| compound | space group | system | theory | remark | isotropic HFCC of ²⁹Si [MHz] | silicon-29 dipolar hyperfine coupling constant (A∥ − A_iso)/2 [MHz] |
|---|---|---|---|---|---|---|
| c-Si | - | Au–C defect pair (Au(Si)–C(i)), charge 0, spin 3/2, about Cs symmetry, nucleus: Si with 1 C at 1.83 Å, 3 Si at 2.32 to 2.50 Å and 1 Au at 2.48 Å, 1.83 Å from the atom with the most spin | DD-PBE0 on HSE06 geometries | a state with opposed spins is lower; the ground state is unsure; the isotropic part lacks core polarization | 10.6 | -5.25 |
| 4H-SiC | P63mc | B on C's site next to B on C's site, 4H polytype, charge -1, spin 1/2, on the quasi-cubic site of C and the quasi-cubic site of C, about Cs symmetry, nucleus: Si with 3 C at 1.88 to 1.91 Å and 1 B at 1.96 Å, 1.96 Å from the atom with the most spin, mean of 2 alike | PBEsol on HSE06 geometries | the isotropic part lacks core polarization | -49.6 | -10.3 |